hexagonal FeHg2Al3Ga3 (P-62m) | LDA (remark: doubtful: it includes the strain energy of another functional's geometry) | formation enthalpy: -0.07 eV per atom
hexagonal ZrNi2Ge (P63/mmc), +2.4% biaxial strain in the (0001) plane | r2SCAN | average volume per atom: 14.7 Å³ per atom
tetragonal Cd2SeTe (P-4m2), +3% uniaxial strain along [100] | PBEsol | average volume per atom: 31.4 Å³ per atom
tetragonal PdAl2F5 (P4/mmm) | OFR2 (remark: doubtful: it includes the strain energy of another functional's geometry) | formation enthalpy: -1.12 eV per atom
trigonal In3NAs2 (P3m1) | HSE06 (remark: doubtful: it includes the strain energy of another functional's geometry) | formation enthalpy: 0.00 eV per atom
monoclinic C16H10CdN4S4 (C2) | r2SCAN+D3(BJ) (remark: doubtful) | m_e*: 2.26 mₑ
Ga4AlInN6 (Cmmm), +0.8% uniaxial strain along [001] | rev-vdW-DF2 | average volume per atom: 10.3 Å³ per atom
trigonal MgHg5Te6 (P3m1), +0.5% uniaxial strain along [11-20] | r2SCAN | average lateral strain: -0.180 %